DFT results

the aqueous equilibrium [Al(H2O)6]³⁺ + C2H4NO2⁻ ⇌ [Al(C2H4NO2)(H2O)4]²⁺ + 2 H2O, ligand, in any protonation state: acetohydroxamate by ωB97M-V/SMD//B3LYP-D4 with 12 explicit outer waters (remark: this method missed its lab check; the method's mean absolute error on like measurements is 1.8 log units) => log10 of the binding constant at 25 °C 10.3, standard Gibbs energy of reaction at 25 °C -58.8 kJ/mol